Task: estimate the HSE06-D3(BJ)//r2SCAN+rVV10 result for an inhibitor layer of pivalic acid (bound by tBuCOOH + OH* → C5H9O2* + H2O) on methyl-functionalized amorphous SiO2 (model of SiOCH) with 2.8 Si-CH3/nm² and 1.4 OH/nm² (cell footprint 1.45 nm²) (remark: r2SCAN+rVV10 missed its lab check on layers' densities and losses; another form might fill its gaps; one patch of a glass that a learned potential made; the slab may have a lower form; this layer may not form).
Answer: saturation coverage (until sites run out or further molecules gain over 0.6 eV less than the first) 0.7 molecules per nm²